Simulation summary

Task: estimate the r2SCAN meta-GGA result for BaAg₂Ga₃ in No. 191 (remark: doubtful).
Answer: density of states within about 0.2 eV of the Fermi energy 0.385 states/eV per atom

Q: What does HSE06 hybrid DFT give for AuPd₃ in No. 65 (at 1.5 GPa)?
A: The density of states within about 0.2 eV of the Fermi energy is 0.970 states/eV per atom and the average Fermi velocity is 3.648 10⁵ m/s.

Task: estimate the DFT-LDA result for CsCl-type RhIn in No. 221 ((001) in-plane biaxial strain of +3%, no out-of-plane cell relaxation).
Answer: density of states within about 0.2 eV of the Fermi energy 0.594 states/eV per atom and average Fermi velocity 3.831 10⁵ m/s

Task: estimate the WC result for RuFe₂ZnC in No. 123 (under uniaxial strain of +3.6% in the [001] direction, other dimensions fixed).
Answer: density of states within about 0.2 eV of the Fermi energy 0.633 states/eV per atom, spin polarization near the Fermi level -62.66 %, maximum local spin moment 1.793 Bohr magnetons, strain energy per atom 20.35 meV/atom and uniaxial stress σ (positive in tension) 15.79 GPa

Q: What does DFT-LDA give for Y₃CoAl₃Si₂ in No. 189?
A: The density of states within about 0.2 eV of the Fermi energy is 0.288 states/eV per atom.

Q: What does AM05 give for La₂RuFeSi₄ in No. 38?
A: The density of states within about 0.2 eV of the Fermi energy is 0.551 states/eV per atom.

Task: estimate the DFT (PBEsol) result for PuSe in No. 221.
Answer: density of states within about 0.2 eV of the Fermi energy 1.934 states/eV per atom, average Fermi velocity 0.951 10⁵ m/s, spin polarization near the Fermi level 92.71 %, polycrystalline shear modulus in the Voigt-Reuss-Hill approximation 44.03 GPa, isotropic Young's modulus in the Voigt–Reuss–Hill (VRH) scheme 112.1 GPa and C11 142.0 GPa

Q: What does DFT (PBEsol) give for Mg₂RhAl in No. 194?
A: The density of states within about 0.2 eV of the Fermi energy is 0.562 states/eV per atom, the polycrystalline shear modulus in the Voigt-Reuss-Hill approximation is 39.40 GPa, the isotropic Young's modulus in the Voigt–Reuss–Hill (VRH) scheme is 102.9 GPa, the C11 is 159.8 GPa, the C12 is 82.30 GPa and the C13 is 58.48 GPa.

Task: estimate the DFT (PBEsol) result for Pt8Sn in I4/mmm (+1.6% biaxial strain in the (110) plane, other dimensions held).
Answer: density of states within about 0.2 eV of the Fermi energy 1.047 states/eV per atom, strain energy per atom 12.66 meV/atom and mean in-plane stress (negative in compression) 7.907 GPa

Q: What does HSE06 hybrid DFT give for CoRhNiAg in No. 35 (lattice fixed to that of RuRhNiAg)?
A: The density of states within about 0.2 eV of the Fermi energy is 0.437 states/eV per atom, the spin polarization near the Fermi level is -34.01 % and the maximum local spin moment is 2.099 Bohr magnetons.

Task: estimate the r2SCAN+SOC result for Zr₂AgNi₃In₂ in No. 115 (-3% uniaxial deformation along [001]).
Answer: density of states within about 0.2 eV of the Fermi energy 0.637 states/eV per atom

Q: What does vdW-DF give for Ti₅Ru₃ in No. 229?
A: The density of states within about 0.2 eV of the Fermi energy is 1.118 states/eV per atom and the maximum local spin moment is 0.000 Bohr magnetons.

Q: What does PBEsol+SOC give for Y₃CoZn₂ in No. 123 (remark: doubtful)?
A: The density of states within about 0.2 eV of the Fermi energy is 0.798 states/eV per atom.

Task: estimate the r2SCAN meta-GGA result for TiPt₂Al₄ in No. 166 (ε_biax = -1.5% in the (112̄0) plane).
Answer: density of states within about 0.2 eV of the Fermi energy 0.439 states/eV per atom, spin polarization near the Fermi level 59.13 %, maximum local spin moment 0.727 Bohr magnetons, strain energy per atom 4.563 meV/atom and mean in-plane stress (negative in compression) -3.457 GPa

Q: What does DFT (PBEsol) give for TiV3In2B2 in P3m1?
A: The density of states within about 0.2 eV of the Fermi energy is 0.479 states/eV per atom.

Task: estimate the DFT-LDA result for BiInAs₂ in No. 160.
Answer: density of states within about 0.2 eV of the Fermi energy 0.514 states/eV per atom and average Fermi velocity 6.199 10⁵ m/s

Q: What does mBEEF give for CrB-type VB (-1.5% uniaxial deformation along [010])?
A: The density of states within about 0.2 eV of the Fermi energy is 0.275 states/eV per atom, the average Fermi velocity is 4.000 10⁵ m/s, the strain energy per atom is 4.179 meV/atom and the uniaxial stress σ (positive in tension) is -10.91 GPa.

Task: estimate the DFT (PBEsol) result for MnPtGe in No. 194.
Answer: density of states within about 0.2 eV of the Fermi energy 0.589 states/eV per atom, spin polarization near the Fermi level -25.41 %, maximum local spin moment 3.352 Bohr magnetons, orbital magnetic moment of the most magnetic element 0.007 Bohr magnetons, polycrystalline shear modulus in the Voigt-Reuss-Hill approximation 38.51 GPa and isotropic Young's modulus in the Voigt–Reuss–Hill (VRH) scheme 106.5 GPa

Q: What does TPSS give for CaPtGa₆ in No. 123?
A: The density of states within about 0.2 eV of the Fermi energy is 0.279 states/eV per atom.

Q: What does DFT (PBEsol) give for Ni₇Ag₂ in No. 189 (lattice fixed to that of Ni₇Cu₂)?
A: The density of states within about 0.2 eV of the Fermi energy is 1.593 states/eV per atom, the spin polarization near the Fermi level is -76.48 %, the polycrystalline shear modulus in the Voigt-Reuss-Hill approximation is 48.98 GPa, the isotropic Young's modulus in the Voigt–Reuss–Hill (VRH) scheme is 139.8 GPa, the C11 is 419.7 GPa and the C12 is 335.1 GPa.

Q: What does DFT (PBEsol) give for ZrRuCoIn in No. 216?
A: The density of states within about 0.2 eV of the Fermi energy is 0.186 states/eV per atom, the average Fermi velocity is 3.319 10⁵ m/s, the polycrystalline shear modulus in the Voigt-Reuss-Hill approximation is 86.43 GPa, the isotropic Young's modulus in the Voigt–Reuss–Hill (VRH) scheme is 224.3 GPa, the C11 is 289.7 GPa and the C12 is 132.4 GPa.

Task: estimate the HSE06 hybrid DFT result for Sr₂PtCoSi₂ in No. 115 (ε_biax = +0.8% in the (001) plane).
Answer: density of states within about 0.2 eV of the Fermi energy 0.270 states/eV per atom

Task: estimate the rev-vdW-DF2 result for WTiS₄ in No. 8.
Answer: density of states within about 0.2 eV of the Fermi energy 0.570 states/eV per atom

Task: estimate the DFT-LDA result for U2IrC2 in I4/mmm.
Answer: density of states within about 0.2 eV of the Fermi energy 1.740 states/eV per atom, spin polarization near the Fermi level 37.04 % and maximum local spin moment 0.425 Bohr magnetons

Task: estimate the DFT (PBEsol) result for V2Re7 in P-3m1 (-2.4% biaxial strain in the (0001) plane, other dimensions held).
Answer: density of states within about 0.2 eV of the Fermi energy 0.757 states/eV per atom, strain energy per atom 44.17 meV/atom and mean in-plane stress (negative in compression) -22.07 GPa

Task: estimate the HSE12s result for Ti₃Ag₃Ir₂ in No. 166.
Answer: density of states within about 0.2 eV of the Fermi energy 0.602 states/eV per atom

Q: What does WC give for SbGa₃N₂P₂ in No. 156?
A: The density of states within about 0.2 eV of the Fermi energy is 0.208 states/eV per atom.

Task: estimate the MVS result for L12 TiRh₃ (ε_biax = +2.4% in the (110) plane) (remark: doubtful: the k-mesh, or the interpolation on it, may be too coarse).
Answer: density of states within about 0.2 eV of the Fermi energy 0.993 states/eV per atom

Task: estimate the HSE06 hybrid DFT result for TaCo in No. 221 (remark: not the ground state).
Answer: density of states within about 0.2 eV of the Fermi energy 0.179 states/eV per atom, spin polarization near the Fermi level 24.48 % and maximum local spin moment 1.851 Bohr magnetons

Q: What does optB88-vdW give for Pt₂AgCu₃Al₂ in No. 160?
A: The density of states within about 0.2 eV of the Fermi energy is 0.285 states/eV per atom.

Q: What does HSE06 hybrid DFT give for Ga₃SbN₂As₂ in No. 6?
A: The density of states within about 0.2 eV of the Fermi energy is 0.014 states/eV per atom.

Task: estimate the optB86b-vdW result for PuCo₂ in No. 227 (remark: doubtful: the run may have ended in a false, metastable or unconverged electronic or spin state).
Answer: density of states within about 0.2 eV of the Fermi energy 3.229 states/eV per atom and maximum local spin moment 0.000 Bohr magnetons